With PBEsol on HSE06 geometries, we obtain for an O vacancy with added N (charge +3; spin moment 2 μB; 0.2 Å into the amorphous InGaZnO4 from the interface; nearest its centre are N at 0.0 Å, O at 1.2 Å and In at 2.3 Å) in a stack of amorphous SiO2 film on amorphous InGaZnO4 (remark: atoms' shifts narrowly missed their lab check; one small model of the interface; includes a wider rearrangement of the stack; atoms move off their sites) an initial-state O 1s BE shift due to the defect for the atom with the lower of 2 distinct values 3.2 Å from its center of 0.58 eV, a defect-induced O 1s BE shift without final-state effects (one atom 3.2 Å from the defect center, higher signed value of the 2 site types there) of 1.63 eV, an initial-state contribution to the defect-induced O 1s binding-energy shift of an atom 3.3 Å from the defect's center of 0.43 eV, an initial-state O 1s BE shift due to the defect for the atom with the lower of 2 distinct values 3.4 Å from its center of 0.54 eV, a defect-induced O 1s BE shift without final-state effects (one atom 3.4 Å from the defect center, higher signed value of the 2 site types there) of 0.92 eV and an initial-state contribution to the defect-induced Zn 2p binding-energy shift of an atom 3.4 Å from the defect's center of 0.59 eV.
Calculations on an O atom (bonded to 4 In; 3.40 Å from the defect) at an O vacancy (charge 0; the missing O was bonded to 2 In and 1 Ga; nearest metals Ga at 1.8 Å, In at 2.1 Å, In at 2.6 Å, In at 3.1 Å and In at 3.2 Å) in amorphous InGaZnO_x (In/Ga/Zn molar ratio 10/1/1) with HSE06 on r2SCAN geometries (remark: such values missed their lab check; a learned potential made the glass; it may ionize in a larger cell) yield a ¹⁷O quadrupolar coupling constant C_Q of 3.12 MHz.
Calculations on an oxygen vacancy defect next to nitrogen incorporated on the oxygen sublattice in monoclinic HfO2 (charge -1, on the O site with 4 Hf at 2.14 to 2.25 Å, atom: Hf with 5 O at 2.06 to 2.23 Å and 1 N at 2.14 Å, 2.1 Å from the defect) with r2SCAN ΔSCF (remark: such values missed their lab check, which had only other elements; the frozen core may make Hf's shifts 10 to 20% too large) yield a Hf 4f core-level binding energy shift from the defect-free crystal of -1.15 eV, an initial-state Hf 4f binding-energy shift with respect to the pristine crystal of -0.69 eV and a ΔE_B(Hf 4f) due to final-state effects (vs. the pristine host) of -0.46 eV.
With DFT-HSE06, we obtain for platinum nickel germanide (Pt2NiGe) (No. 69) (relaxed using the r2SCAN functional, a the shortest axis and c the longest) a Sharvin conductance per unit area through the (111) plane of 0.155 ×10¹⁵ S/m².
Calculations on EtNH2 adsorbed on bare Mo(110) (molecularly adsorbed at 0.89 per nm²) with r2SCAN+rVV10 yield a d_min(N_ads-Mo_surf) of 2.29 Å and a largest C-N bond length change upon adsorption of 0.017 Å.
With RPBE//r2SCAN+rVV10, we obtain for the reaction Be (adatom) + Al (top layer) → Be (top layer) + Al (adatom) (an adatom's exchange into the top layer) on clean AlN(11-20) (1.07 nm² cell) (remark: not checked against measurements) an E_act of 1.04 eV and a reverse barrier height E_b,rev of 1.69 eV.
With transition-state theory on RPBE//r2SCAN+rVV10, we obtain for the etch step NF3(g) → F (on 1 Ge) + NF2 (near the surface, with no covalent bond to it) (NF3 breaking its N-F bond) on bare Ge(111), with adatoms and rest atoms (2×2) (periodic surface cell, 1.66 nm² in area) (remark: not checked against measurements; the path was followed in a higher electronic state) a common logarithm of the reaction frequency per free site in s⁻¹ at 25 °C, gas supplied at 1 Torr of -3.2, a common logarithm of the reaction frequency per free site in s⁻¹ at 250 °C, gas supplied at 1 Torr of -0.6 and a common logarithm of the reaction frequency per free site in s⁻¹ at 600 °C, gas supplied at 1 Torr of 1.0.
With ωB97M-V//r2SCAN+rVV10, we obtain for the reaction O-H* + Si(OEt)4 → O-Si(OEt)3* + EtOH (first ligand exchange) on amorphous InGaZnO4 with 6.9 OH per nm² (1.16 nm² cell) (remark: r2SCAN+rVV10 missed its lab check on barriers; a more strongly bound state lies off this path; one patch of a glass that a learned potential made) a barrier height referenced to the adsorbed state of 0.75 eV.
With r2SCAN ΔSCF on r2SCAN+rVV10 geometries, we obtain for a surface Ru atom (bonded to 9 Ru, and to Cl of the adsorbate; level with the adsorbate-free surface's top heavy atom; one of 7 alike) beside the adsorbed product of the step TiCl4 → TiCl3* + Cl* on pristine Ru(0001) (θ = 0.99 nm⁻²) (remark: its lab check passed, but had no case like this; the product may have lower forms) a Ru 3d5/2 core-level binding energy relative to E_F (calibrated against one experimental peak) of 279.68 eV, a Ru 3d5/2 binding energy shift relative to the substrate peak of -0.32 eV, a Ru 3d5/2 core-level shift excluding final-state screening, relative to the same line of the substrate of -0.25 eV and a final-state contribution to the Ru 3d5/2 core-level shift relative to the substrate peak of -0.07 eV.
With DFT-PBEsol, we obtain for a 6-atom Fe cluster on graphene (lowest form found, unreacted with the surface) (remark: the same calculation in r2SCAN+rVV10 missed its lab check) an E_b/n relative to isolated adatoms (positive = attractive) of 1.83 eV, an E_detach (one atom to an isolated adatom) of 2.66 eV, a formation energy per metal atom (reference: bulk metal) of 2.37 eV, an E_b = (E_slab + n E_atom − E_cluster/slab)/n of 3.28 eV, an energy to split into supported clusters of 4 and 2 atoms of 3.51 eV and an energy to split into supported clusters of 3 and 3 atoms of 3.53 eV.
Calculations on interstitial hydrogen near the interface between amorphous Al2O3 and the underlying amorphous InGaZnO4 (on the a-InGaZnO4 side, 1.7 Å from interface 2, bonds: 1 O at charge +1, 1 In at charge -1) with TASK (remark: one site in one model; one charge is only metastable; the glass itself may hold the carrier; the same calculation in HSE06 missed its lab check) yield an ε(+1/-1) − E_VBM, a-InGaZnO4 of 2.49 eV.
Calculations on the gas-phase dissociative ionization e⁻ + Hf(NMe2)3(OMe) → Hf(NMe2)2(OMe)⁺ + NMe2 + 2 e⁻ with PBE0-D3(BJ)//ωB97X-D3(BJ) (remark: not checked against measurements) yield a minimum energy thermochemically required for the reaction at 0 K of 9.37 eV.